Calculated properties

Task: estimate the r²SCAN ΔSCF on r²SCAN+rVV10 geometries result for a surface Co atom (bonded to 9 Co, and to Cl of the adsorbate; 0.1 Å above the adsorbate-free surface's top heavy atom; one of 7 alike) beside the adsorbed product of the step MoCl4* → MoCl3* + Cl* (earlier: MoCl5 dissociates at its bond to Cl) on adsorbate-free Co(0001) (θ = 1.19 nm⁻²) (remark: its lab check passed, but had no case like this; its calibration, in a metal, may not carry over; the product may have lower forms; about the mean of a spin-split line).
Answer: Co 2p3/2 BE (vs. E_F, one-point calibration to experiment) 778.25 eV